We ran r²SCAN on Ir_Re at the (0001) I2 stacking fault in Re (space group P63/mmc) (remark: not checked against measurements) and found that its segregation energy (on the site nearest the fault plane, negative if bound) is 0.301 eV and its segregation energy (on the lowest site near the fault, negative if bound) is -0.003 eV.
When Li in an interstitial site at the coherent twin boundary with (111) twin plane in BAs (space group F-43m) (rotation-type twin, total supercell charge +1) is calculated with HSE06 on r2SCAN geometries (VASP) (remark: not checked against measurements; uncertain by about 0.005 eV from the potential step across the fault), the segregation energy (on the lowest site in the fault, negative if bound, from the side of the polar fault on which the guest's energy is lower) is 0.019 eV and the segregation energy (on the lowest site near the fault, negative if bound, from the side of the polar fault on which the guest's energy is lower) is -0.002 eV.
When Sc-substituted Rh(110) (one host atom replaced in the top layer) is calculated with r2SCAN+rVV10 on rescaled rev-vdW-DF2 geometries (remark: the same calculation in rev-vdW-DF2 missed its lab check on pure metals; reference state: run without spin, though it may be magnetic), the segregation energy (from the like site 5.2 Å deep, negative if this site is favored) is -0.95 eV.
When interstitial He at the double Shockley stacking fault (6,2) on (0001) in SiC (space group P63mc) (4H polytype, Zhdanov numbers counted towards the Si face, charge 0) is calculated with PBEsol on rescaled r2SCAN geometries (VASP) (remark: not checked against measurements; the roomier sites of the hexagonal layers at the fault's edges weren't tried), the segregation energy (on the lowest site near the fault's middle, negative if bound) is 0.530 eV.
When the Au vacancy at the (111) coherent twin boundary in Au (space group Fm-3m) is calculated with PBEsol on rescaled r2SCAN geometries (VASP) (remark: not checked against measurements), the segregation energy (on the site nearest the fault plane, negative if bound) is 0.047 eV and the segregation energy (on the lowest site near the fault, negative if bound) is 0.026 eV.
We ran rev-vdW-DF2 on substitutional Ru at the Si site 0.4 Å below the Sc-terminated ScSi(010) surface (in the c < a < b setting) (remark: this method missed its lab check on pure metals; reference state: run without spin, though it may be magnetic) and found that its segregation energy (from the like site 5.4 Å deep, negative if this site is favored) is -0.21 eV.
We ran r²SCAN on a single N vacancy at the cation-centred coherent (111) twin interface in HfN (space group Fm-3m) (remark: not checked against measurements; the reference site may not be converged) and found that its segregation energy (on the site nearest the fault plane, negative if bound) is 0.107 eV.
When lithium on a niobium site at a coherent twin boundary (CTB) on (112) in Nb (space group Im-3m) (with an in-plane translation away from the ideal structure) is calculated with r²SCAN (remark: not checked against measurements; the reference site may not be converged), the segregation energy (on the site nearest the fault plane, negative if bound) is -0.138 eV.
We ran RPBE on rescaled r2SCAN geometries (VASP) on scandium on a silver site at a coherent twin boundary (CTB) on (111) in Ag (space group Fm-3m) (remark: not checked against measurements) and found that its segregation energy (on the site nearest the fault plane, negative if bound) is 0.002 eV and its segregation energy (on the lowest site near the fault, negative if bound) is -0.001 eV.
When Al on Ti's site at the I2 stacking fault on (0001) in Ti (space group P63/mmc) is calculated with RPBE on r2SCAN geometries (remark: not checked against measurements), the segregation energy (on the site nearest the fault plane, negative if bound) is -0.188 eV.
When Sb_Se at the (0001) I2 stacking fault in CdSe (space group P63mc) (q = -1) is calculated with HSE06 on r2SCAN geometries (VASP) (remark: not checked against measurements; uncertain by about 0.01 eV from the potential step across the fault), the segregation energy (on the site nearest the fault plane, negative if bound, from the side of the polar fault on which the guest's energy is lower) is 0.005 eV and the segregation energy (on the lowest site near the fault, negative if bound, from the side of the polar fault on which the guest's energy is lower) is -0.009 eV.
When a single Nb_Si substitution in the top atomic plane of the Si-terminated (011) surface of MnP-type RhSi (lattice parameters b < a < c) is calculated with r2SCAN+rVV10 on rescaled rev-vdW-DF2 geometries (remark: the same calculation in rev-vdW-DF2 missed its lab check on pure metals; reference state: a whole plane shifted sideways, so it may depend on the slab's size), the segregation energy (from the like site 4.2 Å deep, negative if this site is favored) is -0.31 eV.
When Te on N's site at the intrinsic stacking fault on (111) in AlN (space group F-43m) (charge +1) is calculated with HSE06 on r2SCAN geometries (VASP) (remark: not checked against measurements; uncertain by about 0.02 eV from the potential step across the fault), the segregation energy (on the site nearest the fault plane, negative if bound, from the side of the polar fault on which the guest's energy is lower) is 0.621 eV and the segregation energy (on the lowest site near the fault, negative if bound, from the side of the polar fault on which the guest's energy is lower) is -0.246 eV.
We ran PBEsol on r2SCAN geometries on Te on S's site at the intrinsic stacking fault on (111) in ZnS (space group F-43m) (charge 0) (remark: not checked against measurements) and found that its segregation energy (on the site nearest the fault plane, negative if bound) is -0.007 eV and its segregation energy (on the lowest site near the fault, negative if bound) is -0.007 eV.
When Al-terminated NiAl(100) with one Al atom in the surface plane replaced by Nb is calculated with BEEF-vdW on rescaled rev-vdW-DF2 geometries (remark: the same calculation in rev-vdW-DF2 missed its lab check on pure metals), the segregation energy (from the like site 5.7 Å deep, negative if this site is favored) is -0.49 eV.
When Mn_In at the (111) intrinsic stacking fault in InAs (space group F-43m) (q = -1) is calculated with PBEsol on rescaled r2SCAN geometries (VASP) (remark: not checked against measurements; uncertain by about 0.005 eV from the potential step across the fault), the segregation energy (on the site nearest the fault plane, negative if bound, from the side of the polar fault on which the guest's energy is lower) is 0.020 eV and the segregation energy (on the lowest site near the fault, negative if bound, from the side of the polar fault on which the guest's energy is lower) is 0.001 eV.
We ran r²SCAN on W-site Ru at the energy barrier top for 1/2[11-1] shear on (112) in W (space group Im-3m) (remark: not checked against measurements) and found that its segregation energy (on the site nearest the fault plane, negative if bound) is -0.977 eV.
We ran RPBE on r2SCAN geometries on Ta-site Zn at the energy barrier top for 1/2[1-11] shear on (110) in Ta (space group Im-3m) (remark: not checked against measurements) and found that its segregation energy (on the site nearest the fault plane, negative if bound) is -0.116 eV.
We ran PBEsol on r2SCAN geometries on F on an interstitial site at the deformation-type I2 stacking fault on (0001) in Hf (space group P63/mmc) (remark: not checked against measurements) and found that its segregation energy (on the lowest site in the fault, negative if bound) is -0.205 eV.